Simulation summary

formula, symmetry, system, measured, theory, workfunction [eV]
YPd2Si2, I4/mmm, (114) surface, -, r²SCAN, 4.02
In2Pt3, No. 194, (10-13) surface plane, -, r²SCAN, 4.76
Nb5Sb4, No. 87, (120) surface plane, -, r²SCAN, 4.64
Nb3Be2B4, Cmmm, (111) surface, -, r²SCAN, 4.37
Sc3Si5, No. 189, (10-10) surface plane, -, r²SCAN, 4.38
SnNi2Tb2, No. 71, "(011) surface plane, treated as non-magnetic", -, r²SCAN, 4.19
PdMg, No. 123, (101) surface plane, -, r²SCAN, 4.15
Au2AgPd8, No. 12, (31-1) surface plane, -, r²SCAN, 4.93
Th2LaAs3, No. 71, (105) surface plane, -, r2SCAN+rVV10, 2.87
NbSe3, No. 11, (102) surface plane, -, r2SCAN+rVV10, 4.58
HgZr3, No. 223, (310) surface plane, -, r²SCAN, 3.63
rock-salt InSb, No. 225, (110) surface plane, "InSb (F-43m): work function 4.75 eV (single crystal, (110) face, n-type)", r2SCAN+rVV10, 4.48
Os3Ta, No. 221, (211) surface plane, -, r²SCAN, 4.67
ZnSr, No. 62, (001) surface plane, -, r²SCAN, 2.70
Be3Ta2, No. 63, (010) surface plane, -, r²SCAN, 5.04
Zr2ZnAl3, R-3m, (01-15) surface, -, r²SCAN, 3.97
PbGe7, No. 215, (100) surface plane, -, LDA, 4.46
L12 Al3Hf, No. 221, (221) surface plane, -, r²SCAN, 4.21
Sc5Pd2Ga5, Immm, (011) surface, -, PBEsol, 3.35
AuSi, No. 62, (100) surface plane, -, r2SCAN+rVV10, 4.98
Ba3SnN, P63/mmc, (11-20) surface, -, r²SCAN, 2.16
Ir5CoSc2B2, No. 127, "(101) surface plane, treated as non-magnetic", -, r²SCAN, 3.92
D8m Mo5Si3, -, (110) surface plane, -, PBEsol, 4.79
ZnTa4B, No. 125, (001) surface plane, -, r²SCAN, 4.71
NiOsSb4, P2/m, (010) surface, -, r2SCAN+rVV10, 4.63
Ag2Pd3Ba, No. 65, (131) surface plane, -, r²SCAN, 3.65
Pd4La3, No. 148, (4-3-11) surface plane, -, r²SCAN, 2.98
InAu4Cu3, No. 139, (001) surface plane, -, r²SCAN, 4.32
GaCu2Ba, No. 166, (10-14) surface plane, -, r²SCAN, 2.68
InHo, No. 221, (210) surface plane, -, r²SCAN, 3.51
In2AgNa2, No. 166, (10-11) surface plane, -, r²SCAN, 2.56
Cu2Li, No. 227, (111) surface plane, -, r²SCAN, 3.40